the gas-phase reaction Si(OEt)4 → SiH(OEt)3 + MeCHO / ωB97M-V//PBE0-D3(BJ) (remark: not checked against measurements) / activation enthalpy at 298 K (one step): 302.9 kJ/mol / Gibbs energy of activation at 298 K and 1 bar (one step): 303 kJ/mol / Gibbs energy of activation at 500 K and 1 bar (one step): 303 kJ/mol / Gibbs energy of activation at 700 K and 1 bar (one step): 302 kJ/mol
silylation channel of the gas-phase GaF₃ + SiH₂Cl₂ reaction leading to Ga(SiHCl₂)F₂ + HF / r²SCAN-D4//ωB97X-D3(BJ) (remark: not checked against measurements) / activation enthalpy at 298 K (from separated reactants, singlet path): 109.7 kJ/mol
gas-phase reaction InCl2(NEtMe) → InCl2(NHMe) + C2H4 / ωB97M-V (remark: not checked against measurements) / activation enthalpy at 298 K (one step): 280.3 kJ/mol / Gibbs energy of activation at 298 K and 1 bar (one step): 279 kJ/mol / Gibbs energy of activation at 500 K and 1 bar (one step): 278 kJ/mol / Gibbs energy of activation at 700 K and 1 bar (one step): 278 kJ/mol / activation entropy at 298 K and 1 bar (one step): 5 J/(mol K)
gas-phase reaction W(NMe2)6 + H2O → W(NMe2)5(OH) + HNMe2 / r²SCAN-D4//PBE0-D3(BJ) (remark: not checked against measurements; the barrier from the reactants' complex may be much higher) / activation enthalpy at 298 K (one step, from separated reactants): 179.9 kJ/mol
gas-phase reaction cyclo[C(CH3)(SiI3)CHCHCHCH] → cyclo[C(CH2)CHCHCHCH] + SiHI3 / r²SCAN+rVV10//PBE0-D3(BJ) (remark: the same calculation in ωB97M-V missed its lab check on main-group barriers) / activation enthalpy at 298 K (one step): 294.8 kJ/mol
gas-phase reaction Al(CH3CH(CH2)CH3)2(CH3) → Al(CH3CH(CH2)CH3)(CH3)2 + CH3CHCH2 / r²SCAN-D4//PBE0-D3(BJ) (remark: the same calculation in ωB97M-V missed its lab check on main-group barriers) / activation enthalpy at 298 K (one step): 127.0 kJ/mol
gas-phase reaction Zr(MeCp)2Me(OMe) + H2O → Zr(MeCp)2(OH)(OMe) + CH4 / ωB97M-V//PBE0-D3(BJ) (remark: not checked against measurements; the barrier from the reactants' complex may be much higher) / activation enthalpy at 298 K (one step, from separated reactants): 42.5 kJ/mol / Gibbs energy of activation at 298 K and 1 bar (one step, from separated reactants): 93 kJ/mol / Gibbs energy of activation at 500 K and 1 bar (one step, from separated reactants): 127 kJ/mol / Gibbs energy of activation at 700 K and 1 bar (one step, from separated reactants): 159 kJ/mol
the gas-phase reaction TiEtCl3 → TiHCl3 + C2H4 / CCSD(T)//PBE0-D3(BJ) (remark: not checked against measurements; the saddle lies below the separated products) / activation enthalpy at 298 K (one step): 138.5 kJ/mol